DFT results

With r²SCAN+rVV10, we obtain for Na2Sb5O3(SCN)2F9 (No. 2) an electron mass (at 12° from b) of 2.2 m_e, an electron mass (at 16° from the normal to the bc plane) of 5.7 m_e and an electron mass (at 16° from c) of 23 m_e.
Calculations on CsK2CoO2 (No. 139) with r²SCAN yield an electron mass (in the ab plane) of 0.46 m_e.